Simulation summary

Task: estimate the PBEsol on r2SCAN geometries result for solute Pd atoms in cubic CZr [Fm-3m] (chemical potentials bounded by the elemental phases or spontaneous vacancy formation, competing compounds not considered) (remark: the same calculation in r2SCAN missed its lab check; this route is in doubt).
Answer: activation energy for Zr-vacancy-mediated diffusion at equilibrium under Zr-rich conditions, referenced to the most stable site 11.28 eV and equilibrium Ea for Zr-vacancy-assisted diffusion from the ground-state site, C-rich 8.38 eV

Q: What does PBEsol on r2SCAN geometries give for solute Re atoms in orthorhombic Si2Zr [Cmcm] (chemical potentials bounded by the elemental phases or spontaneous vacancy formation, competing compounds not considered) (remark: the same calculation in r2SCAN missed its lab check; this route is in doubt)?
A: The activation energy for Zr-vacancy-mediated diffusion at equilibrium under Zr-rich conditions, referenced to the most stable site is 9.91 eV and the equilibrium Ea for Zr-vacancy-assisted diffusion from the ground-state site, Si-rich is 5.35 eV.